Simulation summary

Task: estimate the r²SCAN result for MnCuSrSe3 [P2_1/m].
Answer: density of states within about 0.4 eV of the Fermi level 0.455 states/eV per atom, spin polarisation near the Fermi level 74.23 % and largest spin moment on one atom 4.157 μB